Computed values

V4W (R-3m, No. 166), P = 3 GPa
functional: TM
density of states within about 0.2 eV of the Fermi level: 1.413 states/eV per atom

Ba2IrPtSe6 (Fm-3m, No. 225), P = 6 GPa
functional: LAK
density of states within about 0.2 eV of the Fermi level: 1.017 states/eV per atom

CaAuGa6 (P4/mmm), +3% biaxial strain in the (001) plane, other dimensions held
functional: DFT-PBEsol
remark: doubtful: the k-mesh, or the interpolation on it, may be too coarse
density of states within about 0.2 eV of the Fermi level: 0.308 states/eV per atom

MnFe4Co2Ni (I4/mmm, No. 139)
functional: rVV10
density of states within about 0.2 eV of the Fermi level: 1.038 states/eV per atom
spin polarisation near the Fermi level: -29.43 %
largest spin moment on one atom: 2.661 μB
magnetocrystalline anisotropy (positive for an easy axis): 0.010 meV/atom
magnetocrystalline anisotropy per volume (positive for an easy axis): 0.133 MJ/m³
orbital moment of the most magnetic element: 0.056 μB

Cr4Cd2CAs (P-3m1, No. 164)
functional: HISS
remark: not the ground state; doubtful
density of states within about 0.2 eV of the Fermi level: 0.471 states/eV per atom

Ti2RhCu3Al2 (P3m1)
functional: r2SCAN+SOC
density of states within about 0.2 eV of the Fermi level: 0.558 states/eV per atom

Mn3AlB4 (Pmmm), -1% biaxial strain in the (001) plane
functional: DFT-PBEsol
density of states within about 0.2 eV of the Fermi level: 0.426 states/eV per atom
spin polarisation near the Fermi level: 12.21 %
largest spin moment on one atom: 1.589 μB
magnetocrystalline anisotropy (positive for an easy axis): 0.018 meV/atom
magnetocrystalline anisotropy per volume (positive for an easy axis): 0.356 MJ/m³
orbital moment of the most magnetic element: -0.005 μB

Ta2MnOs (P4/mmm, No. 123)
functional: PBEsol+SOC
density of states within about 0.2 eV of the Fermi level: 0.761 states/eV per atom
largest spin moment on one atom: 0.335 μB
largest orbital moment on one atom, in size: 0.003 μB